Computed values

PBE+D3(BJ) predicts that the (010) surface of AlGaAs2 (Cm) (6.0 Å film) has an electron affinity of 4.32 eV.
PBE gives the (010) face of PdSeS (#14) (5.8 Å slab) an electron affinity of 4.62 eV.
PBE0@PBE gives a 2D slab of 1T-SnSSe (4-layer) (remark: doubtful) an electron affinity of 5.46 eV.
MS2 gives the (110) face of tetragonal SiS2 (14.0 Å slab) an electron affinity of 4.16 eV.
r2SCAN+rVV10 gives the (010) surface of La2ScInO6 (P21/c) (5.9 Å film) an electron affinity of 2.40 eV.
PBEsol gives the (100) surface of orthorhombic ZnGeN2 (Pna21) (13.6 Å film) an electron affinity of 4.42 eV.
PBEsol gives the (10-10) face of CdHgS2 (#186) (7.2 Å slab) an electron affinity of 4.88 eV.
PBEsol predicts that the (010) surface of ScIn2Cu3O6 (C2/m) (4.9 Å film) has an electron affinity of 3.87 eV.
As measured, HgTe (F-43m) has an electron affinity of 5.5 eV. PBE gives the (110) face of HgTe (#216) (9.2 Å slab) an electron affinity of 4.10 eV.
Experimentally, Y2O3 (Ia-3) has an electron affinity of 1.84 eV. LDA gives the (0001) face of A-type Y2O3 (11.6 Å slab) an electron affinity of 2.56 eV.
PBEsol predicts that the (11-20) surface of In3AlP4 (P3m1) (8.1 Å film) has an electron affinity of 3.77 eV.
PBEsol+D3(BJ) predicts that the (110) face of GeS2-II (13.8 Å slab) has an electron affinity of 4.64 eV.